Q: What does r²SCAN-D4//ωB97X-D3(BJ) give for the gas-phase dissociative ionization e⁻ + GeH2(OMe2) → GeH2 + Me2O⁺ + 2 e⁻ (remark: not checked against measurements)?
A: The reaction threshold energy from thermochemistry at 0 K is 10.23 eV.